DFT results

Formula & Symmetry & Case & Method & Calculated E$_g$ [eV] & observed \\
\hline
Lu$_2$Ba$_3$O$_7$ & I4/mmm & under biaxial strain of +2% in the (110) plane & HSE06 & 0.00 & - \\
ordered In$_{0.25}$Ga$_{0.25}$Al$_{0.5}$Sb$_{0.25}$As$_{0.75}$ & Cm & - & HSE06 & 0.00 & - \\
TiNb2Mo3 & Cmm2 & +3.6% biaxial strain in the (100) plane, other dimensions held & HSE06 & 0.00 & - \\
zinc-blende cadmium(II) selenide & F$\bar{4}$3m & -3% axial strain in the [110] direction & PBE0 & 2.04 & unstrained CdSe (zincblende, F-43m): band gap = 1.67 eV \\
Ti$_2$SiC & P4/mmm & +0.5% axial strain in the [100] direction & HSE06 & 0.00 & - \\
ordered Mg$_{0.75}$Hg$_{0.25}$S & Cmmm & - & PBEsol+D3(BJ) & 0.42 & - \\
sulvanite-type Cu3VTe4 & P-43m & - & HSE06 & 1.17 & - \\
AgSn2 & I4/mcm & - & HISS & 0.00 & - \\
Al$_2$B$_4$As$_3$Sb$_3$ & P3m1 & - & r²SCAN+SOC & 0.45 & - \\
ordered Cd$_{0.75}$Hg$_{0.25}$Se & I$\bar{4}$2m & - & r²SCAN0 & 1.95 & - \\
ordered Mg$_{0.25}$Cd$_{0.75}$S$_{0.75}$Se$_{0.25}$ & P3m1 & pressurized to 1 GPa & SG4 & 1.08 & - \\
ordered Al$_{0.5}$In$_{0.5}$P$_{0.75}$Sb$_{0.25}$ & Pmm2 & - & HSE06 & 1.54 & - \\
Si$_3$Se$_4$ & Pbam & -1.6% axial strain in the [010] direction & HSE06 & 0.00 & - \\
rock-salt titanium mononitride & - & strained +1.2% in shear between [001] and [110] & r²SCAN-L & 0.00 & unstrained TiN (rock-salt (B1), Fm-3m): band gap = 0 eV (a metal, no gap) \\
PbTlBr$_3$ & R3c & - & LDA & 2.31 & - \\
Ag$_3$Ni$_5$ & Cmmm & - & MVS & 0.00 & - \\
TiNbCN & P2/m & at the lattice parameters of VTiCN & PBEsol & 0.00 & - \\
AuCa$_2$Sb & Fm$\bar{3}$m & - & LDA & 0.18 & - \\
Ta2Se3 & P21/m & -1.2% biaxial strain in the (100) plane & HSE12s+SOC & 0.00 & - \\
TiNa$_2$O$_3$ & C2/c & - & DD-RSH-CAM & 7.80 & - \\
ordered Al$_{0.5}$In$_{0.5}$AgO$_2$ & P$\bar{3}$m1 & - & rMS-RPBEl & 0.72 & - \\
Rh$_3$Ru & P$\bar{6}$m2 & - & WC & 0.00 & - \\
KC$_2$O$_2$ & C2/m & - & HISS+SOC & 4.60 & - \\
SrMgO2 & P4/nmm & - & AM05 & 3.20 & - \\
MgSrPO$_4$F & C2/c & at the lattice parameters of CaMgPO$_4$F & PBEsol0 & 8.69 & - \\
ordered In$_{0.125}$Ga$_{0.5}$Al$_{0.375}$P & R3m & - & r²SCAN+rVV10 & 1.31 & - \\
Cd$_2$K$_2$OSe$_2$ & C2/m & +3% biaxial strain parallel to (010), zero out-of-plane strain & r2SCAN & 1.66 & - \\
AsOF & P-1 & - & PBEsol+D3 & 3.31 & - \\
ferroelectric LiNbO3 & R3c & +2.4% uniaxial strain along [0001], other dimensions held & GW (G₀W₀@HSE06) & 5.58 & unstrained LiNbO3 (R3c): optical gap = 3.8 eV (single crystal, onset of fundamental absorption, approximate) \\
CuAgB2S2Se2 & C2 & -1.6% biaxial strain in the (010) plane & PBEsol & 1.52 & - \\
cadmium(II) oxide & I4/m & - & GLLB-SC & 1.73 & CdO (Fm-3m): optical gap = 2.5 eV \\
NbHf$_2$Si & P4/mmm & - & HSE06 & 0.00 & - \\